a-SiO2 (4.1 OH/nm²), AsH3 adsorbed, lateral cell area: 1.45 nm² by transition-state theory on r2SCAN+rVV10 (remark: not checked against measurements; one patch of a glass that a learned potential made; the slab has a lower form) => Arrhenius E_des for intact molecular desorption at 250 °C 0.30 eV, log10 of the desorption prefactor of the molecularly adsorbed species in s⁻¹ at 250 °C 14.6, log10 of the molecular desorption rate constant in s⁻¹ at 150 °C 11.0, log10 of the molecular desorption rate constant in s⁻¹ at 250 °C 11.7, log10 of the molecular desorption rate constant in s⁻¹ at 350 °C 12.2, log10 of the molecular desorption rate constant in s⁻¹ at 450 °C 12.5